DFT results

At the DFT-HSE06 level, Cd₂Pb₄Se₃S₃ (Pmmn) (superlattice, 2/2 stacking) shows a calculated density of 7.405 g/cc, an average nearest-neighbour interatomic distance of 2.825 Å, an a-axis lattice constant of 6.023 Å, a unit cell dimension b of 12.49 Å, a lattice parameter c of 8.267 Å and a mean bond length at the S site for 6-fold coordination of 2.931 Å. At the DFT-PBEsol level, GaIn₃TeSeS₂ (Pm) (superlattice, 1/1 stacking) shows a calculated density of 5.686 g/cc, an average nearest-neighbour interatomic distance of 2.532 Å, an a-axis lattice constant of 4.581 Å, a unit cell dimension b of 4.057 Å, a lattice parameter c of 10.76 Å and a conventional unit-cell parameter β of 90.28 deg. According to DFT-r2SCAN, Al₂GaInSb₂As₂ (P2) (superlattice, 1/1 stacking) has a calculated density of 5.933 g/cc, an average nearest-neighbour interatomic distance of 2.668 Å, an a-axis lattice constant of 3.141 Å, a unit cell dimension b of 7.552 Å, a lattice parameter c of 7.455 Å and a conventional unit-cell parameter β of 90.02 deg. At the DFT-r2SCAN level, Sc₂Zr₃Ti₃P₄ (scandium zirconium titanium phosphide) (Pmn2₁) (superlattice, 2/2 stacking) shows a calculated density of 5.110 g/cc, an average nearest-neighbour interatomic distance of 2.638 Å, an a-axis lattice constant of 3.766 Å, a unit cell dimension b of 7.500 Å, a lattice parameter c of 14.52 Å and a mean bond length at the Ti site for 5-fold coordination of 2.627 Å. According to DFT-r2SCAN, AgSbSe (Pnma) has a calculated density of 5.794 g/cc, an average nearest-neighbour interatomic distance of 2.596 Å, an a-axis lattice constant of 12.83 Å, a unit cell dimension b of 4.333 Å, a lattice parameter c of 6.366 Å and a mean bond length at the Se site for 4-fold coordination of 2.629 Å. According to DFT-r2SCAN, HfPdNiZn intermetallic (F-43m) has a calculated density of 11.44 g/cc, an average nearest-neighbour interatomic distance of 2.681 Å, an a-axis lattice constant of 6.192 Å and a mean bond length at the Zn site for 8-fold coordination of 2.681 Å. According to DFT-PBEsol, Li2GeSe3 (Cc) has a calculated density of 3.810 g/cc, an average nearest-neighbour interatomic distance of 2.398 Å, an a-axis lattice constant of 6.830 Å, a unit cell dimension b of 12.61 Å, a lattice parameter c of 6.722 Å and a conventional unit-cell parameter β of 103.1 deg. At the DFT-PBEsol level, BaCo₂GaAs (barium cobalt gallium arsenide) (Cmme) (superlattice, 2/2 stacking) shows a calculated density of 6.948 g/cc, an average nearest-neighbour interatomic distance of 2.503 Å, an a-axis lattice constant of 5.662 Å, a unit cell dimension b of 12.04 Å, a lattice parameter c of 11.21 Å and a mean bond length at the Ga site for 4-fold coordination of 2.350 Å.